Calculations on orthorhombic Cu₃ZrSe₄ (Amm2) with r²SCAN yield an interband ε2 (0.5 eV) of 18, an interband ε2 (0.75 eV) of 6.0, an interband ε2 (1 eV) of 4.4, an interband ε2 (1.25 eV) of 3.5, an interband ε2 (1.5 eV) of 3.3 and an interband ε2 (2 eV) of 12. With r²SCAN, we obtain for orthorhombic ZrCuGaAl (Pmmm) an interband ε2 (0.5 eV) of 23, an interband ε2 (0.75 eV) of 22, an interband ε2 (1 eV) of 22, an interband ε2 (1.25 eV) of 19, an interband ε2 (1.5 eV) of 16 and an interband ε2 (2 eV) of 15.